First-principles data

[r²SCAN] PtPd9Ag2 intermetallic (P4/mmm, no. 123), neutral Ag-on-Pd antisite defect (AgPd) (site 4 of 4), 24-atom cell, μ_i = μ_i(pure element): E_form = -0.07 eV
[AM05] NbNi2 intermetallic (I4/mmm, no. 139), neutral Ni-on-Nb antisite defect (NiNb), 27-site supercell, μ_Ni at the Ni-rich limit (remark: doubtful: it includes the strain energy of another functional's geometry): E_form = 0.41 eV